First-principles data

At the DFT-PBEsol level, intermetallic V4Co5Pd [Cm, #8] shows a ΔEf of -0.12 eV atom⁻¹.
According to DFT-PBEsol, In5N4P [R3m, #160] (remark: without LO-TO splitting) has a highest optical phonon frequency at Γ of 553 cm⁻¹.